Simulation summary

intergranular diffusion of Al along the Σ9 (114)[1-10] symmetric tilt boundary in fcc Cu; r²SCAN (remark: this method missed its lab check); Arrhenius activation energy for diffusion along [1-10], including any point-defect formation term 1.53 eV; Arrhenius activation energy for diffusion along [22-1], including any point-defect formation term 1.61 eV
Si diffusion along the Σ5 (001) twist grain boundary in bcc W; RPBE (remark: the same calculation in r2SCAN missed its lab check); Arrhenius activation energy for diffusion along [310], including any point-defect formation term 2.34 eV; Arrhenius activation energy for diffusion along [-130], including any point-defect formation term 2.34 eV; minimum activation energy over directions, referenced to bulk diffusion -2.34 eV; segregation-corrected activation energy difference, Qgb + E_seg − Q_bulk (easiest direction) -3.80 eV
GB diffusion of Ti in the Σ5 (310)[001] symmetric tilt GB of fcc Ir; GGA-PBEsol (remark: the same calculation in r2SCAN missed its lab check; may depend on the cell's width); Arrhenius activation energy for diffusion along [1-30], including any point-defect formation term 2.53 eV; minimum activation energy over directions, referenced to bulk diffusion -2.28 eV; segregation-corrected activation energy difference, Qgb + E_seg − Q_bulk (easiest direction) -2.50 eV
grain-boundary diffusion of Al in the fcc Rh Σ5 (001) twist boundary; GGA-PBEsol (remark: the same calculation in r2SCAN missed its lab check); Arrhenius activation energy for diffusion along [310], including any point-defect formation term 1.89 eV; Arrhenius activation energy for diffusion along [-130], including any point-defect formation term 1.91 eV; minimum activation energy over directions, referenced to bulk diffusion -1.92 eV; segregation-corrected activation energy difference, Qgb + E_seg − Q_bulk (easiest direction) -2.11 eV